According to HISS, the H interstitial near the amorphous HfO2/monolayer MoS2 interface (5.4 Å into the amorphous HfO2 from interface 2, bonded to 1 O at charge +1, bonded to 3 Hf at charge -1) (remark: one site in one model; one charge is only metastable; the same calculation in HSE06 missed its lab check) has a (+1/-1) charge transition level above the VBM of monolayer MoS2 of 3.29 eV.

At the TASK level, an S vacancy near the interface of amorphous SiO2 on single-layer MoS2 (1.5 Å into the monolayer MoS2 from interface 2, at a site bonded to 3 Mo) (remark: one site in one model; a nearby site is lower; the defect moves or rebonds away from this site; not converged with the cell's size; a broken-symmetry spin state; the same calculation in HSE06 missed its lab check) shows a (0/-1) charge transition level above the VBM of monolayer MoS2 of 1.66 eV.

At the HSE06+D3(BJ) level, an S vacancy near the interface of amorphous Al2O3 on single-layer MoS2 (1.5 Å into the monolayer MoS2 from interface 2, at a site bonded to 3 Mo) (remark: one site in one model; this method missed its lab check) shows a (+1/0) charge transition level above the VBM of monolayer MoS2 of 0.13 eV, a transition level below conduction band of monolayer MoS2 (+1/0) of 1.99 eV, a (+1/0) charge transition level above the VBM of amorphous Al2O3 of 1.26 eV and a depth of the (+1/0) defect level below the conduction band edge of amorphous Al2O3 of 4.18 eV.